First-principles data

| Formula | Symmetry | System | Theory | Remark | Result |
|---|---|---|---|---|---|
| zinc-blende Ge0.5Si0.5 | F-43m | iron incorporated on the silicon sublattice (Fe_Si) | HSE06 | a further charge may be stable; this method missed its lab check | most positive thermodynamically stable charge state 0.00 e |
| Al7BN8 | Cm | indium incorporated on the boron sublattice (In_B), atomically ordered alloy | r²SCAN with HSE06 band edges | a charge may not be stable | most positive thermodynamically stable charge state 0.00 e |
| disilicon dinitride oxide (Si2ON2) | Cmc2_1 | hydrogen incorporated on the oxygen sublattice (H_O) | HSE06 | the carriers may be the host's own; a further charge may be stable; this method missed its lab check | most positive thermodynamically stable charge state 1 e |
| bixbyite In2O3 | Ia-3 | H on O's site | DD-RSH-CAM | a further charge may be stable; this method missed its lab check | most positive thermodynamically stable charge state 1 e; lowest value of q among the stable charge states 0.00 e |
| GeAsSe | Pnna | cobalt interstitial defect (Co_i) | HSE06 | a lower state may be missing; this method missed its lab check | most positive thermodynamically stable charge state 2 e; lowest value of q among the stable charge states -1 e |
| magnesium oxide (MgO) | - | bromine incorporated on the oxygen sublattice (Br_O) | r²SCAN with HSE06 band edges | a further charge may be stable; this method missed its lab check | most positive thermodynamically stable charge state 1 e; lowest value of q among the stable charge states 0.00 e |
| aluminum nitride (AlN) | - | carbon incorporated on the nitrogen sublattice (C_N) | HSE06 | a further charge may be stable; a charge may not be stable; not checked against measurements | most positive thermodynamically stable charge state 5 e |
| YAl3N4 | Cm | zinc incorporated on the yttrium sublattice (Zn_Y), atomically ordered alloy | DD-RSH-CAM | a further charge may be stable; this method missed its lab check | most positive thermodynamically stable charge state 1 e; lowest value of q among the stable charge states -1 e |
| ferroelectric orthorhombic zirconia | - | lanthanum incorporated on the zirconium sublattice (La_Zr) | r²SCAN with HSE06 band edges | this method missed its lab check | most positive thermodynamically stable charge state 1 e; lowest value of q among the stable charge states -1 e |
| aluminum antimonide (AlSb) | - | nickel incorporated on the aluminum sublattice (Ni_Al) | DD-RSH-CAM | this method missed its lab check | most positive thermodynamically stable charge state 0.00 e; lowest value of q among the stable charge states -1 e |
| anatase TiO2 | I41/amd | Ge on Ti's site | DD-RSH-CAM | the carriers may be the host's own; a charge may not be stable | most positive thermodynamically stable charge state 2 e |
| indium phosphide (InP) | - | germanium incorporated on the phosphorus sublattice (Ge_P) | r²SCAN+rVV10 with HSE06 band edges | a further charge may be stable; this method missed its lab check | most positive thermodynamically stable charge state 0.00 e; lowest value of q among the stable charge states -1 e |
| zinc-blende AlAs | F-43m | interstitial C | DD-RSH-CAM | a lower state may be missing; a charge may not be stable; this method missed its lab check | most positive thermodynamically stable charge state 2 e |
| arsenic triselenide (As2Se3) | C2/m | zinc incorporated on the arsenic sublattice (Zn_As), at the 4i position with 6 Se nearest neighbours at 2.68 Å on average | HSE06 | this method missed its lab check | most positive thermodynamically stable charge state 0.00 e; lowest value of q among the stable charge states -1 e |
| rhombohedral barium titanate | R3m | copper incorporated on the barium sublattice (Cu_Ba) | DD-RSH-CAM | this method missed its lab check | most positive thermodynamically stable charge state 1 e; lowest value of q among the stable charge states -1 e |
| GeSi3 | P-4m2 | W on Si's site, an ordered alloy, on the 1c site with 4 Si neighbours at a mean 2.36 Å | r²SCAN with HSE06 band edges | a charge may not be stable; this method missed its lab check | most positive thermodynamically stable charge state 0.00 e; lowest value of q among the stable charge states -1 e |
| gallium phosphide (GaP) | - | tantalum incorporated on the gallium sublattice (Ta_Ga) | DD-RSH-CAM | - | most positive thermodynamically stable charge state 2 e; lowest value of q among the stable charge states -1 e |
| ordered In0.125Al0.875N | Cm | arsenic incorporated on the nitrogen sublattice (As_N), atomically ordered alloy, substitution at the 2a Wyckoff site, 4 neighbouring Al atoms, average site–Al distance 1.94 Å | r²SCAN with HSE06 band edges | a further charge may be stable; a charge may not be stable | most positive thermodynamically stable charge state 6 e |
| zinc telluride (ZnTe) | - | fluorine interstitial defect (F_i) | r²SCAN+rVV10 with HSE06 band edges | a lower state may be missing | most positive thermodynamically stable charge state 1 e; lowest value of q among the stable charge states -1 e |
| α-silicon nitride | P31c | aluminum incorporated on the silicon sublattice (Al_Si), substitutional on Wyckoff letter c (multiplicity 6), nitrogen coordination number 4, mean neighbour distance 1.73 Å | DD-RSH-CAM | a lower state may be missing; the carriers may be the host's own; a charge may not be stable; a further charge may be stable; this method missed its lab check | most positive thermodynamically stable charge state 1 e |
| ferroelectric lithium tantalate | - | boron incorporated on the lithium sublattice (B_Li) | DD-RSH-CAM | a further charge may be stable | most positive thermodynamically stable charge state 2 e; lowest value of q among the stable charge states 0.00 e |
| 2H-tungsten diselenide | - | barium incorporated on the tungsten sublattice (Ba_W) | r²SCAN+rVV10 with HSE06 band edges | a charge may not be stable | most positive thermodynamically stable charge state 1 e |
| cubic Y2O3 | Ia-3 | Ge on Y's site, on the 8a site with 6 O neighbours at a mean 2.28 Å | r²SCAN with HSE06 band edges | this method missed its lab check | most positive thermodynamically stable charge state 1 e; lowest value of q among the stable charge states -1 e |
| alpha-alumina | R-3c | sulfur incorporated on the oxygen sublattice (S_O) | r²SCAN with HSE06 band edges | a further charge may be stable | most positive thermodynamically stable charge state 4 e; lowest value of q among the stable charge states 0.00 e |
| ordered InAs0.25P0.75 | P-43m | tin incorporated on the phosphorus sublattice (Sn_P), atomically ordered alloy | r²SCAN+rVV10 with HSE06 band edges | this method missed its lab check | most positive thermodynamically stable charge state 1 e; lowest value of q among the stable charge states -1 e |
| trigonal tellurium | P3_121 | lithium interstitial defect (Li_i) | r²SCAN+rVV10 with HSE06 band edges | a lower state may be missing; this method missed its lab check | most positive thermodynamically stable charge state 1 e; lowest value of q among the stable charge states 0.00 e |
| cubic dysprosium oxide | - | carbon incorporated on the oxygen sublattice (C_O) | r²SCAN with HSE06 band edges | a further charge may be stable | most positive thermodynamically stable charge state 4 e; lowest value of q among the stable charge states -2 e |
| ordered Sc0.125Al0.875N | Cm | yttrium incorporated on the scandium sublattice (Y_Sc), atomically ordered alloy | DD-RSH-CAM | - | most positive thermodynamically stable charge state 2 e; lowest value of q among the stable charge states 0.00 e |
| ordered Hf0.5Zr0.5O2 | P-1 | antimony incorporated on the zirconium sublattice (Sb_Zr), atomically ordered alloy | r²SCAN with HSE06 band edges | this method missed its lab check | most positive thermodynamically stable charge state 1 e; lowest value of q among the stable charge states -1 e |
| zinc-blende InSb | F-43m | Zr on In's site | HSE06 | this method missed its lab check | most positive thermodynamically stable charge state 1 e; lowest value of q among the stable charge states 0.00 e |
| tungstenite (tungsten disulfide) | P6_3/mmc | iron incorporated on the tungsten sublattice (Fe_W) | r²SCAN+rVV10 with HSE06 band edges | a charge may not be stable; this method missed its lab check | most positive thermodynamically stable charge state 1 e; lowest value of q among the stable charge states -3 e |
| gallium nitride (GaN) | - | zinc incorporated on the gallium sublattice (Zn_Ga) | DD-RSH-CAM | a further charge may be stable; this method missed its lab check | most positive thermodynamically stable charge state 0.00 e; lowest value of q among the stable charge states -1 e |